[r2SCAN+rVV10] Na-Mg-Bi compound NaMgBi (P4/nmm): stiffness coefficient c11 = 64.4 GPa, stiffness coefficient c12 = 5.6 GPa, stiffness coefficient c13 = 14.1 GPa, stiffness coefficient c33 = 50.4 GPa, stiffness coefficient c44 = 12.5 GPa, stiffness coefficient c66 = 12.1 GPa
[r2SCAN shifted to the HSE06 gap] Cs3NdAs2O6 (P-3m1): ordinary-ray index of refraction at a wavelength of 589 nm = 1.90, c-axis refractive index at 589 nm = 1.82
[DFT-r2SCAN] Ca-Mg-Ag compound Ca12MgAg5 (Immm): Ca 3d partial density of states at the Fermi level per eV per Ca atom = 0.71, Ag 4d partial density of states at the Fermi level per eV per Ag atom = 0.025
[DFT-r2SCAN] Ti2MoSn (Cmcm): abs(CQ) for Mo = 2.47 MHz, maximum molybdenum nuclear quadrupole resonance (NQR) frequency = 0.726 MHz, tin electric field gradient (Vzz) = -1.78 ×10²¹ V/m², asymmetry parameter of the electric field gradient at Sn = 0.64
[r2SCAN+rVV10] RbNpH2Br8 (P-1): avg. Bader charge (Rb) = 0.88 e, avg. Bader charge (Np) = 2.14 e, avg. Bader charge (H) = 0.19 e, avg. Bader charge (Br) = -0.42 e
[r2SCAN+rVV10] Ba2InN (barium indium nitride) (Cmcm): avg. Bader charge (Ba) = 1.21 e, avg. Bader charge (In) = -0.65 e, avg. Bader charge (N) = -1.77 e
[DFT-r2SCAN] YIn2F4 (yttrium indium fluoride) (I4/mmm): F 2p orbital occupancy per atom = 5.6, occupied F 2p band centre relative to EF = -5.95 eV
[r2SCAN+U] Ga2V3O8 (gallium vanadium oxide) (C2/c): fully spin-polarised energy range at the top of the valence band = 0.09 eV, opposite-spin conduction band edge above the CBM = 0.75 eV
[r2SCAN+rVV10] SbAsF8 (P21/m): As 4p orbital occupancy per atom = 1.3, occupied As 4p band center relative to the valence band maximum = -3.45 eV, F 2p orbital occupancy per atom = 5.6, occupied F 2p band center relative to the valence band maximum = -2.57 eV
[DFT-r2SCAN] Mg-Cr-Zn compound Mg14CrZn (P-6m2): volume per atom = 21.4 A^3/atom
[DFT-r2SCAN] Sc-Pd-Zn compound Sc3Pd2Zn9 (Immm): volume per atom = 16.1 A^3/atom
[DFT-r2SCAN] La6Pd2PtN (P21/c): La 5d orbital occupancy per atom = 2.0, occupied La 5d band centre relative to EF = -1.92 eV, La 4f orbital occupancy per atom = 0.2, occupied La 4f band centre relative to EF = -2.13 eV, Pd 4d orbital occupancy per atom = 9.2, occupied Pd 4d band centre relative to EF = -3.32 eV
[r2SCAN shifted to the HSE06 gap] Ra2AuInO4 (radium gold indium oxide) (P4/mmm): long-wavelength refractive index = 2.08, high-frequency dielectric constant ε∞ = 4.34, optical constant n at 589 nm = 2.15, long-wavelength birefringence = 0.119, optical birefringence at 589 nm = 0.139, Abbe number Vd = 21
[DFT-r2SCAN] Sc-Ir-Ga compound Sc5Ir2Ga5 (Immm): Sc 3d orbital occupancy per atom = 1.8, occupied Sc 3d band centre relative to EF = -1.89 eV, Ir 5d orbital occupancy per atom = 8.0, occupied Ir 5d band centre relative to EF = -3.20 eV, Ga 4s orbital occupancy per atom = 1.2, occupied Ga 4s band centre relative to EF = -7.01 eV
[r2SCAN+rVV10] K2NpBr4Cl2 (C2/m): CBM effective mass = 37.00 m_0
[r2SCAN+U] MgMn2O4 (magnesium manganese oxide) (Imma): effective mass of electrons along the crystallographic b axis = 1.0 m_0, electron effective mass along a = 1.4 m_0, effective mass of electrons along the crystallographic c axis = 3.2 m_0